DFT results

BaTiAs2O8 [P-3] by DFT-LDA (remark: doubtful: it includes the strain energy of another functional's geometry) → formation energy per atom -2.30 eV/atom
BiSb3P4Te4 [P1] by r2SCAN+D3(BJ) → lowest Γ-point phonon frequency excluding acoustic modes (imaginary reported as negative) 22.93 1/cm